Calculated properties

According to DFT (r2SCAN), 15R-SZn (R3m) has an avg. on-site spring constant k of Zn of 112 N/m and an avg. on-site spring constant k of S of 157 N/m.
At the DFT (r2SCAN) level, Cd5ZnO6 (C2/m) shows a one-dimensional rms displacement of Cd atoms at 0 K of 0.036 Å, a one-dimensional rms displacement of Zn atoms at 0 K of 0.045 Å and a one-dimensional rms displacement of O atoms at 0 K of 0.062 Å.